Compound; Symmetry; Functional; Bulk modulus [GPa]
TiSe2I2; C2/m; rVV10; 22